With DFT (r2SCAN), we obtain for CaSiF6 (space group R-3) an optical transition energy (median) of 18.25 eV. Calculations on RbLiGeF6 (space group P312) (biaxially strained by +2% in the (11-20) plane) with HSE06+BSE yield an optical transition energy (median) of 13.88 eV. With r²SCAN+D3(BJ), we obtain for TlGaCl6 (space group C2) an optical transition energy (median) of 8.471 eV. Calculations on PbZrO3 (space group R-3c) (sheared by +4.5% between the [1-100] and [0001] axes) with TASK yield an optical transition energy (median) of 7.728 eV.